{"compound": "PtCu3", "space_group": "Cmmm", "method": "PBEsol", "phonon-limited resistivity at 300 K [μΩ cm]": 3.2, "experiment": "PtCu3 (Fm-3m): resistivity 1.8 μΩ cm (298 K, disordered, phonon part only)"}
{"compound": "Pt", "space_group": "Fm-3m", "method": "PBEsol", "phonon-limited resistivity at 300 K [μΩ cm]": 7.8, "experiment": "resistivity 11 μΩ cm (bulk)"}